First-principles data

Task: estimate the PET-OMat-S (machine-learned potential) result for NbAl (P4/mmm).
Answer: E_form -0.3 eV per atom

Q: What does MS-B86bl give for Hg4SrBiAs (R3m) (1 + 1 superlattice) (remark: doubtful: it includes the strain energy of another functional's geometry)?
A: The E_form is -0.2 eV per atom.

Q: What does r²SCAN+D3(BJ)-ATM give for Y10CP (R-3m) (2 + 2 superlattice) (remark: doubtful: it includes the strain energy of another functional's geometry)?
A: The E_form is -0.4 eV per atom.

Task: estimate the r2SCAN result for NbMo2Ru3 (P-6m2) (remark: doubtful: it includes the strain energy of another functional's geometry).
Answer: E_form 0.1 eV per atom

Task: estimate the PET-OMat-S (machine-learned potential) result for NiAs-type SnIr (P63/mmc).
Answer: E_form -0.2 eV per atom

Q: What does PBEsol give for ThPbS3 (thorium lead sulfide) (P21/m)?
A: The E_form is -1.4 eV per atom.

Q: What does HSE06 give for Mg4CoCu3 intermetallic (P4/mmm) (remark: doubtful: it includes the strain energy of another functional's geometry)?
A: The E_form is -0.1 eV per atom.

Q: What does r2SCAN give for Ta3Nb3GaPt intermetallic (R-3) (2 + 2 superlattice)?
A: The E_form is -0.3 eV per atom.

Q: What does PBEsol give for CoAlGe (cobalt aluminum germanide) (P4/nmm)?
A: The E_form is -0.4 eV per atom.

Task: estimate the r2SCAN result for ordered Cd0.5Hg0.5Se0.25Te0.75 (P3m1) (2 + 2 superlattice).
Answer: E_form -0.4 eV per atom

Q: What does HSE06 give for La2NiPtGe4 (lanthanum nickel platinum germanide) (Amm2) (1 + 1 superlattice)?
A: The E_form is -1.0 eV per atom.

Task: estimate the MACE-MPA-0 (machine-learned potential) result for ordered Hf0.5Zr0.5NiSiGe (Pmm2) (1 + 1 superlattice).
Answer: E_form -0.6 eV per atom

Q: What does HSE06 give for CoPdNi2 intermetallic (R-3m) (remark: doubtful: the cell isn't fully relaxed)?
A: The E_form is -0.1 eV per atom.

Task: estimate the SCAN result for NiPtZn6 intermetallic (P4/mmm) (1 + 1 superlattice) (remark: doubtful: it includes the strain energy of another functional's geometry).
Answer: E_form -0.3 eV per atom

Q: What does vdW-DF-cx give for ordered Mg2.5Cd2.5Y (Pmmm) (1 + 1 superlattice) (remark: doubtful: it includes the strain energy of another functional's geometry)?
A: The E_form is -0.2 eV per atom.

Q: What does TM give for MgAl2Se4 (magnesium aluminum selenide) (P-42m) (remark: doubtful: it includes the strain energy of another functional's geometry)?
A: The E_form is -0.9 eV per atom.

Q: What does PET-OMat-S (machine-learned potential) give for AuCuAgS2 (gold copper silver sulfide) (P4/mmm) (1 + 1 superlattice)?
A: The E_form is 0.0 eV per atom.

Task: estimate the MACE-MPA-0 (machine-learned potential) result for Ba2La4FeCo intermetallic (R3m) (2 + 2 superlattice).
Answer: E_form 0.0 eV per atom

Q: What does r2SCAN give for CrTiLiNaSe4 (P2/m) (1 + 1 superlattice)?
A: The E_form is -1.2 eV per atom.

Task: estimate the PET-OMat-S (machine-learned potential) result for FeRuNi2Au4 intermetallic (P4mm) (1 + 1 superlattice).
Answer: E_form 0.1 eV per atom

Task: estimate the BEEF-vdW result for TiNbMoCu intermetallic (Pmmm) (1 + 1 superlattice).
Answer: E_form -0.1 eV per atom

Task: estimate the vdW-DF-C09 result for TaVIr2 intermetallic (P4/mmm) (2 + 2 superlattice) (remark: doubtful: it includes the strain energy of another functional's geometry).
Answer: E_form -0.6 eV per atom

Task: estimate the MS2 result for CMo2 (P-3m1) (remark: doubtful: it includes the strain energy of another functional's geometry).
Answer: E_form 0.0 eV per atom
In experiments on CMo2 (β, hexagonal, P63/mmc), the formation enthalpy is -46 kJ/mol, or -0.159 eV/atom (298 K).

Q: What does revTPSS give for ordered LuSb0.5As0.5 (R-3m) (remark: doubtful: it includes the strain energy of another functional's geometry)?
A: The E_form is -1.4 eV per atom.

Task: estimate the LDA result for ordered MnRhCoAl0.5Ga0.5 (P-4m2) (1 + 1 superlattice).
Answer: E_form -0.3 eV per atom

Task: estimate the PET-OMAD-S (machine-learned potential) result for Ag2AuSn intermetallic (P3m1).
Answer: E_form 0.1 eV per atom

Q: What does RPA@r²SCAN give for L12 Ir3Nb?
A: The E_form is -0.7 eV per atom.

Task: estimate the PBEsol result for gallium sesquitelluride (Ga2Te3) (I41md).
Answer: E_form -0.2 eV per atom
As measured, Ga2Te3 (α, F-43m) has a formation enthalpy of -239 kJ/mol.

Task: estimate the r2SCAN result for FeAlAg2Cl6I2 (P1) (2 + 2 superlattice).
Answer: E_form -1.0 eV per atom

Q: What does HSE06 give for A15 W3Si (Pm-3n)?
A: The E_form is 0.0 eV per atom.

Task: estimate the SOGGA result for Ta2Cr3Co intermetallic (R-3m) (remark: doubtful: it includes the strain energy of another functional's geometry).
Answer: E_form -0.1 eV per atom

Task: estimate the r2SCAN result for Mg2RuAg intermetallic (P4/mmm).
Answer: E_form 0.0 eV per atom